DFT results

GGA-PBEsol gives CaSeF (C2/m) an electron effective mass of 0.69 mₑ.
HSE03 gives Hf3Zr2In3 (Immm) (lattice parameters set to Hf3Ti2In3 values) a calculated electronic band gap of 0.00 eV.